First-principles data

Within rev-vdW-DF2, a parallel bilayer of CdI2-type ZnBr2 in AbC CaB stacking (stacking written from the bottom layer up, anion sites capitalized) (remark: not checked against measurements; sensitive to the choice of valence shells) is found to have a stacking energy relative to AbC AbC of 53.32 meV per unit cell and a vertical separation between the closest atomic planes of neighboring layers of 3.808 Å.